First-principles data

Calculations on ZrTiSn (I4/mmm) with HSE yield a net magnetic moment μ of 0.4 μB per atom.
Calculations on the (100) surface of TaW4Mo4 (I4/mmm) (14.2 Å film) with PET-OMat-S (machine-learned potential) yield a surface energy γ of 3.5 J m⁻².
With HSE, we obtain for PtNi3Si5 (P3m1) a density of states N(E) averaged over approximately EF ± 0.4 eV of 0.236 states/eV per atom.
With HSE, we obtain for Co substituting for Fe (site 2 of 2) in ScBiFe2O6 (R3) (12.5% Co) a net μ_spin per cell of 35 μ_B and a maximum local spin moment of 4.007 μ_B.
Calculations on a neutral Au vacancy (VAu) (site 3 of 3) in PtAu3 (Pmm2) (Pt-rich case, periodic cell with 32 atoms) with GGA-PBEsol yield a formation energy of 0.9 eV.
With BLYP, we obtain for a neutral Ni-on-Ti antisite in Ti6Ni7Al16 (Fm-3m) (29-atom cell) a density of states N(E) averaged over approximately EF ± 0.4 eV of 0.511 states/eV per atom.
Calculations on a neutral Re-on-S antisite (site 4 of 4) in W2VReS8 (Imm2) (24-atom cell) with TASK (remark: doubtful) yield a net μ_spin per cell of 3 μ_B and a maximum local spin moment of 2.972 μ_B.
Calculations on Te substituting for Se (site 1 of 3) in TaSn2S3Se3 (P3m1) (1 in 12) with rVV10 yield a ΔE_sub of 0.7 eV.
Calculations on a neutral Y-on-Rh antisite (site 1 of 3) in Y6RuRh5 (Cmmm) (36-atom cell, from the pure elements) with GGA-PBEsol yield a formation energy of 2.8 eV.
Calculations on a neutral Co vacancy (VCo) (site 3 of 4) in TiTaCo4Pt2 (Pmm2) (32-atom simulation cell, with respect to the elemental phases) with r2SCAN+rVV10 (remark: doubtful) yield a formation energy of 2.2 eV.
Calculations on the (100) LaBiO2Te surface (I4mm) (4.0 Å slab) with r²SCAN yield an ionization energy of 4.6 eV.
Calculations on the (101) Ti5Ru4Rh surface (P4/mmm) (12.0 Å slab) with GGA-PBEsol yield a calculated energy gap of 0.0 eV.
Calculations on the (11-20) surface of SnGe3Se3Te (R3m) (6.1 Å film) with r²SCAN yield an electron affinity χ of 4.2 eV.
With TASK, we obtain for a neutral Zn vacancy (site 2 of 5) in CdZn5O6 (Cm) (24-atom cell) a net μ_spin per cell of 1.994 μ_B and a maximum local spin moment of 0.351 μ_B.
Calculations on an atomically thin sheet of ordered PtS1.5Se0.5 (C2/m) (2-layer) with r2SCAN+D3(BJ) yield an electron affinity χ of 4.8 eV.
With HSE, we obtain for In replacing Sn (InSn) (4-fold site) in Sr2Zn4GaSn3 (P-4m2) (1/12 substitution) a density of states N(E) averaged over approximately EF ± 0.4 eV of 0.221 states/eV per atom.
With PBEsol+DMFT, we obtain for the (10-10) CoPt5 surface (P-62m) (12.3 Å slab) a largest long-lived d-shell local moment in the paramagnetic state of 1.741 μ_B and a largest instantaneous d-shell magnetic moment of 1.971 μ_B.
With N12, we obtain for Zn substituting for Mg in MgAg2SnTe4 (I-42m) (1 in 5) a calculated HOMO-LUMO gap of 0.000 eV.
Calculations on Sn replacing Mo (SnMo) in cubic BaMoO3 (1/8 substitution) with r²SCAN yield an a-axis lattice constant of 4.051 Å, a mean dopant-site bond length (CN = 6) of 2.035 Å and a change in average atomic volume of 1.032 %.
Calculations on the (001) NaCrF6 surface (Fm-3m) (8.1 Å slab) with PBEsol+SOC (remark: doubtful: it includes the strain energy of another functional's geometry) yield a surface energy γ of 0.1 J m⁻².
Calculations on NaNpCO5 (Pmn2_1) with r²SCAN yield a maximum local spin moment of 2.160 μ_B.
Calculations on the (110) CaIrO3-type magnesium metasilicate surface (7.7 Å slab) with HISS (remark: doubtful: it includes the strain energy of another functional's geometry) yield a surface energy γ of 1.8 J m⁻².
With HSE, we obtain for the (110) Mg5Zn surface (P4/mmm) (8.9 Å slab) a density of states N(E) averaged over approximately EF ± 0.2 eV of 0.323 states/eV per atom.
With r²SCAN, we obtain for the (010) Bi2AsS2 surface (C2/m) (6.1 Å slab) a calculated lowest direct bandgap of 0.687 eV.